Calculated properties

SCAN+rVV10 gives Bi replacing Sb (Bi(Sb)) in Y4SiSb2 [I-42d] (substituted fraction x = 1/8) (remark: doubtful: it includes the strain energy of another functional's geometry) a substitution energy of 0.4 eV.

SevenNet-0 (machine-learned potential) predicts that Sc6Ru5Ag [Immm] has a bulk modulus of 141 GPa.